At the r²SCAN level, Sr2Zn2In3 (Cmcm) shows a 4d-projected local density of states at the Fermi level per eV per strontium atom of 0.61, a 3d-projected local density of states at the Fermi level per eV per zinc atom of 0.009, a 5s-projected local density of states at the Fermi level per eV per indium atom of 0.022 and a 5p-projected local density of states at the Fermi level per eV per indium atom of 0.72.